cubic Sc2O3 (#206), complex formed by an oxygen vacancy defect and zirconium substituting for scandium | DFT (r2SCAN) | energy of the lowest-lying structure found with net charge +3 and pair distance 4.65 Å, referenced to the closest pair -0.47 eV | energy of the lowest-lying structure found with net charge +3 and pair distance 4.8 Å, referenced to the closest pair -0.34 eV
Th3Si2 (100) surface (#127), terminated by half a plane of Th, with Si beneath | DFT (r2SCAN) | work function 3.30 eV
CuScHfSe4 (#74), zirconium substituting for scandium, at the defect's most favorable μ limit | r²SCAN with HSE06 band edges (remark: further charges may be stable) | defect formation enthalpy with the Fermi energy at midgap 0.00 eV
tungstenite (WS2) (#194), complex formed by hydrogen in an interstitial position and a sulfur vacancy defect | DFT (r2SCAN) | (0/+) level relative to the valence band maximum 0.12 eV | acceptor ionization energy (-/0) 0.73 eV
RbBr, Br migration by the vacancy mechanism, rock-salt, charge +1 | hybrid DFT (HSE06) | single-hop diffusion barrier at the shortest hop distance of 4.90 Å 0.61 eV
ZnAl2Te4 (#82), tellurium self-interstitial, at the defect's most favorable μ limit | r²SCAN+rVV10 with HSE06 band edges | defect formation energy ΔHD,q (q = -2, EF = EV) 6.88 eV
BaCuScS3 (100) surface (#63), BaCuScS3-terminated, with BaCuScS3 beneath, from the bulk band edges | hybrid DFT (HSE06) | electron affinity χ 2.75 eV
4H-SiC, complex formed by phosphorus substituting for silicon and aluminum substituting for silicon | DFT (r2SCAN) | complex binding energy (> 0 is attractive) for Al_{Si}′ + P_{Si}^{•} → (Al_{Si}–P_{Si})^{×} 0.49 eV
CsNbB2O6 (Pmn21), O vacancy, site 2a at 0 0.94 0.39, in the growth that favours it most | r²SCAN with HSE06 band edges (remark: further charges may be stable) | defect formation energy ΔHD,q (q = +2, EF = EV) -6.31 eV | defect formation energy ΔHD,q (q = +1, EF = EV) -2.82 eV
VWO4 (110) surface (#65), O-terminated, with W beneath | DFT (r2SCAN) | work function 5.63 eV
niningerite (MgS), lithium in an interstitial position, at the defect's most favorable μ limit | r²SCAN with HSE06 band edges | defect formation energy ΔHD,q (q = +1, EF = EV) -1.20 eV | defect formation energy ΔHD,q (q = 0, EF = EV) 2.58 eV
ZnIn2TeSe3 (#1), zinc vacancy defect | r²SCAN+rVV10 with HSE06 band edges | unpaired electron number in the q = 0 state 0.00 | unpaired electron number in the q = -1 state 1 | unpaired electron number in the q = -2 state 0.00
Bi2Si3O9 (10-10) surface (#176), terminated by 2 O, with Bi2O2, Si, O, Si, O and 2 O beneath, from the bulk band edges | hybrid DFT (HSE06) | VBM depth below vacuum 8.37 eV
PtP2S6 (001) surface (#5), terminated by 3 S, with P beneath | r²SCAN+rVV10 | E_cleav 18.5 meV/Å^2 | isotropic surface stress f (tensile positive) 0.0 N/m
ScTiSbO6 (P-31c), N on O's site | r²SCAN with HSE06 band edges (remark: further charges may be stable) | zero-phonon line for hole capture in charge state -1 2.26 eV | relaxation energy for hole capture in charge state -1 1.13 eV | mean phonon energy of the q → q + 1 hole-capture transition with q = -1 60 meV | lower-bound estimate of the Huang–Rhys parameter S for hole trapping in charge state -1 18.8 | classical barrier ΔEb for non-radiative hole capture in the -1 charge state 0.29 eV | luminescence band maximum for radiative capture of a hole by the defect with charge -1 1.13 eV
Ba2GeSb4S10 (#135), sulfur vacancy defect, 16i site, fractional coordinates 0.02, 0.32, 0.13, growth regime where this defect forms most readily | r²SCAN+rVV10 with HSE06 band edges (remark: further charges may be stable) | defect formation energy ΔHD,q (q = +2, EF = EV) -0.40 eV | defect formation energy ΔHD,q (q = +1, EF = EV) 0.27 eV | defect formation energy ΔHD,q (q = 0, EF = EV) 0.82 eV
La3CuSiS7 (11-20) surface (#173), La-terminated, with LaS beneath, from the bulk band edges | DFT (r2SCAN) | VBM depth below vacuum 4.09 eV
Mg2HgCdS4 (102) surface (#121), Mg2HgCdS4-terminated, with Mg2HgCdS4 beneath | DFT (r2SCAN) | surface formation energy 0.51 J m-2
β-Li3BN2, silicon substituting for boron | r²SCAN with HSE06 band edges | zero-phonon line for hole capture in charge state -1 2.67 eV | relaxation energy for hole capture in charge state -1 0.80 eV | mean phonon energy of the q → q + 1 hole-capture transition with q = -1 81 meV | classical barrier ΔEb for non-radiative hole capture in the -1 charge state 1.10 eV | luminescence band maximum for radiative capture of a hole by the defect with charge -1 1.88 eV | FWHM at room temperature of the luminescence from hole capture by a centre of charge -1 0.63 eV
moganite (SiO2) (C2/c), S on O's site, site 8f at 0.11 0.16 0.93 | r²SCAN with HSE06 band edges (remark: further charges may be stable) | emission bandwidth at room temperature for electron capture by a center of charge +1 0.75 eV
La5CuTi2O7S5 (001) surface (#62), S-terminated, with half a plane of La, LaS and O beneath | DFT (r2SCAN) | surface formation energy 0.69 J m-2
Zr2Ni2InSb (001) surface (#122), terminated by half a plane of Ni, with Zr2InSb beneath | DFT (r2SCAN) | isotropic surface stress f (tensile positive) 1.1 N/m
TaRu3 (10-11) surface (#166), terminated by 2 Ru, with 2 Ru and TaRu beneath | DFT (r2SCAN) | work function 4.54 eV
Bi2Mg4O9 (10-10) surface (#165), O-terminated, with Mg2O, O, O and Bi2O beneath | DFT (r2SCAN) | perpendicular relaxation of the outermost oxygen atoms away from the slab's central plane -0.01 Å